Computed values

[DFT-PBEsol] Sc3P2 [Pnma], Sb substituting for P (7-fold site), 1 in 16: substitution energy = 1.78 eV
[AM05] InAlSb2 [R3m], Pb substituting for In, under -1% of biaxial strain in the (0001) plane ({111} on the underlying cubic axes), 1 in 7 (remark: doubtful: it includes the strain energy of another functional's geometry): substitution energy = 0.81 eV
[optPBE-vdW] α-PbO2-type GeO2, P replacing O (P_{O}), 1 in 16 (remark: doubtful: the cell isn't fully relaxed): substitution energy = 5.98 eV
[DFT-HSE06] ordered InP0.25As0.75 [Pm, No. 6], S replacing P (S_{P}), 1 in 4 (remark: doubtful: it includes the strain energy of another functional's geometry): substitution energy = 0.38 eV